Calculated properties

DFT-PBEsol predicts that Y2GaAl2N5 (#160) has a hole mass (harmonic mean over directions) of 1.977 m_e.

rSCAN gives TiSiO4 (P63mc) (remark: doubtful) a hole mass (harmonic mean over directions) of 1.808 m_e.

DFT (LDA) gives OsSbS (#14) (+3% uniaxial strain along [100]) (remark: doubtful) a hole mass (harmonic mean over directions) of 0.573 m_e.

DFT-r2SCAN predicts that RbYOTe (#25) has a hole mass (harmonic mean over directions) of 0.415 m_e.

RPBE gives zinc-blende AlAs (F-43m) a hole mass (harmonic mean over directions) of 0.220 m_e.

GFN1-xTB (tight binding) predicts that AgCuBr2 (R3m) (+0.75% uniaxial strain along [0001]) (remark: doubtful) has a hole mass (harmonic mean over directions) of 2.587 m_e.

GFN1-xTB (tight binding) predicts that beta-trisilicon tetranitride (+1.5% biaxial strain in the (11-20) plane) has a hole mass (harmonic mean over directions) of 1.695 m_e, an energy relative to the unstrained cell of 5.404 meV/atom and a mean in-plane stress, positive in tension of 5.029 GPa.

GLLB-SC predicts that rock-salt strontium monoselenide (+1.2% uniaxial strain along [001]) has a hole mass (harmonic mean over directions) of 0.524 m_e.

DFT (LDA) gives InScSe2 (#140) (remark: doubtful: the gap is so narrow that the bands may be inverted) a hole mass (harmonic mean over directions) of 0.367 m_e.

DFT (LDA) gives α-selenium(I) bromide (at 4 GPa) a hole mass (harmonic mean over directions) of 0.374 m_e.

RPBE predicts that InGaZnO4 (R3m) (remark: doubtful) has a hole mass (harmonic mean over directions) of 1.134 m_e.

WC gives BaCaSn2O6 (P4/mmm) (remark: doubtful) a hole mass (harmonic mean over directions) of 1.008 m_e.

DFT-PBE predicts that Pb3ZrTi2O9 (#6) (+3.6% biaxial strain in the (001) plane) has a hole mass (harmonic mean over directions) of 0.583 m_e.

DFT-PBE predicts that La2YAlO6 (P3m1) has a hole mass (harmonic mean over directions) of 4.308 m_e.

DFT-PBE gives CdMgSSe (#156) (+1.5% uniaxial strain along [1-100], other dimensions held) a hole mass (harmonic mean over directions) of 0.411 m_e, an energy relative to the unstrained cell of 1.118 meV/atom and a uniaxial stress, positive in tension of 1.081 GPa.

AM05 gives Y2ScAlO6 (#187) a hole mass (harmonic mean over directions) of 1.411 m_e.

rev-vdW-DF2 gives Sn4PtS10 (P-3m1) a hole mass (harmonic mean over directions) of 2.084 m_e.

DFT (LDA) gives CsCl-type caesium bromide (#221) (at 3 GPa) a hole mass (harmonic mean over directions) of 0.882 m_e.

DFT-PBE predicts that Al7InN4P4 (Cm) (+1% biaxial strain in the (010) plane) (remark: doubtful: the gap is so narrow that the bands may be inverted) has a hole mass (harmonic mean over directions) of 0.435 m_e.

DFT (LDA) gives RbLiTaNbO6 (R3m) a hole mass (harmonic mean over directions) of 1.564 m_e.

DFT-PBEsol gives Pb3Zr2O7 (I4/mmm) a hole mass (harmonic mean over directions) of 0.526 m_e.

DFT (LDA) predicts that WMoSe2Te2 (#187) (remark: doubtful) has a hole mass (harmonic mean over directions) of 0.899 m_e.

LAK predicts that Cs2AgSbBr6 (caesium silver antimony bromide) (#225) (on the lattice of Cs2AgSbI6) has a hole mass (harmonic mean over directions) of 0.668 m_e.

DFT (LDA) gives SrAl2HfO6 (#123) a hole mass (harmonic mean over directions) of 1.701 m_e.

PBE+D3(BJ) predicts that W3MoS2Se6 (#6) (+3% uniaxial strain along [010]) has a hole mass (harmonic mean over directions) of 0.760 m_e, an energy relative to the unstrained cell of 9.478 meV/atom and a uniaxial stress, positive in tension of 5.255 GPa.

DFT-PBEsol gives ScGaNb2O8 (C222) (remark: doubtful) a hole mass (harmonic mean over directions) of 7.011 m_e.

rSCAN predicts that AsCl3 (butter of arsenic) (#148) (at 1 GPa) has a hole mass (harmonic mean over directions) of 1.849 m_e.

DFT-PBE gives SiWO5 (#107) (remark: doubtful) a hole mass (harmonic mean over directions) of 1.383 m_e.

DFT (LDA) gives Cu4In3AlO8 (#10) (remark: doubtful) a hole mass (harmonic mean over directions) of 1.496 m_e.

rVV10 predicts that Mo2SSeTe2 (#8) (+4.5% shear strain between [100] and [010]) has a hole mass (harmonic mean over directions) of 1.437 m_e, an energy relative to the unstrained cell of 2.406 meV/atom and a shear stress of 0.703 GPa.

PW91 predicts that Mg6S3SeTe2 (#156) has a hole mass (harmonic mean over directions) of 0.523 m_e.

DFT-PBE gives HfZr2TiO8 (#82) (+3% uniaxial strain along [001]) a hole mass (harmonic mean over directions) of 1.598 m_e.